First-principles data

Calculations on the gas-phase dissociation GeCl2(NEtMe) → GeCl2 + NEtMe with r2SCAN-D4//ωB97X-D3(BJ) (remark: not checked against measurements) yield a D_0 of 1.23 eV.
With CCSD(T)//ωB97X-D3(BJ), we obtain for gas-phase ScCl2(SH) fragmentation yielding ScCl2 and SH (remark: not checked against measurements) a D_0 of 4.24 eV.
Calculations on the gas-phase dissociation AgCl(PMe3) → Ag(PMe3) + Cl with PBE0-D3(BJ)//ωB97X-D3(BJ) (remark: not checked against measurements) yield a D_0 of 4.50 eV.
Calculations on the gas-phase dissociation ZrCp2Cl → ZrCp2 + Cl with r2SCAN-D4//ωB97X-D3(BJ) (remark: not checked against measurements) yield a D_0 of 5.21 eV.